With r2SCAN, we obtain for Au7 Pt1 in Fm3̄m, cubic a 11 component of the elastic stiffness tensor in Voigt notation of 190 GPa, a 12 component of the elastic stiffness tensor in Voigt notation of 156 GPa and a 44 component of the elastic stiffness tensor in Voigt notation of 36.9 GPa.
Calculations on C3 P3 Ta2 V4 in C2/c, monoclinic with r2SCAN yield a ⟨V_Bader⟩(Ta) of 11.4 Å3, a ⟨V_Bader⟩(V) of 8.5 Å3, a ⟨V_Bader⟩(C) of 11.3 Å3 and a ⟨V_Bader⟩(P) of 17.3 Å3.
With r2SCAN, we obtain for K2EuO3 in C2/c a Bader partial charge averaged over K sites of 0.81 e, a Bader partial charge averaged over Eu sites of 2.05 e and a Bader partial charge averaged over O sites of -1.23 e.
With r2SCAN, we obtain for Al4 Pd1 Pt1 Sr2 in Amm2, orthorhombic a bare intraband plasma frequency ħω_p of 4.24 eV, a minimum principal-axis bare plasma energy ħω_p,min of 3.45 eV, a lowest volume plasmon energy E_p of 12.69 eV, a Q_LSP (−ε′/ε″) at 633 nm of 0.56, a total solar absorptance of an opaque surface of 41 % and a visible light transmittance of a 10 nm film of 45 %.
Calculations on Al1 Ga1 Ti1 in I4₁/amd, tetragonal with r2SCAN yield a resistivity × MFP, worst axis of 34.1 ×10⁻¹⁶ Ω m².
With r2SCAN+rVV10, we obtain for Rb2 S1 Sn1 Te2 in P1̄, triclinic a formation energy of -0.92 eV atom⁻¹.
Calculations on Ga3 Hf2 Zn1 in Cmmm, orthorhombic with r2SCAN yield a plasma energy ħω_p of 5.08 eV, a Fermi velocity v_F (rms) of 6.96 ×10⁵ m/s, a ρ_0λ product of 13.6 ×10⁻¹⁶ Ω m², an ω_p,min of 4.34 eV, a max. plasma freq. of 5.86 eV and an electrical resistivity times electron mean free path (ρ·λ) for transport along the best axis of 10.1 ×10⁻¹⁶ Ω m².
Calculations on BaCu2(AsO4)2 in P21/c with r2SCAN yield a shear modulus μ of 23.3 GPa, a Young's modulus of 61.7 GPa, a Poisson coefficient of 0.33, a ρ_calc of 4.95 g cm⁻³, an incompressibility K of 51.5 GPa and a universal anisotropy factor A_U of 5.4.
Calculations on Bi1 Cu2 Pd8 in C2/m, monoclinic with r2SCAN yield a CIELAB lightness L* of 82, a CIELAB a* of 1, a b* coordinate in CIELAB colour space of 4 and a chroma (C*_ab) of 4.
Calculations on Ag1 Fe1 Zn2 in P4/mmm, tetragonal with r2SCAN yield an electric field gradient (EFG) V_zz at iron nuclei of 3.92 ×10²¹ V/m², a η_Q(Fe) of 0.00, an electric field gradient (EFG) V_zz at silver nuclei of 4.12 ×10²¹ V/m², a η_Q(Ag) of 0.00, an electric field gradient (EFG) V_zz at zinc nuclei of -1.16 ×10²¹ V/m² and a η_Q(Zn) of 0.00.
With r2SCAN+rVV10, we obtain for antifluorite K2ReBr6 in Fm-3m a net magnetization of 0.00 μ_B/atom.
Calculations on Cu1 Ga5 Pd6 in P2/m, monoclinic with r2SCAN yield an electric field gradient (EFG) V_zz at copper nuclei of 0.63 ×10²¹ V/m², a η_Q(Cu) of 0.85, an abs(C_Q) for Cu of 3.34 MHz and a highest nuclear quadrupole resonance frequency of copper of 1.86 MHz.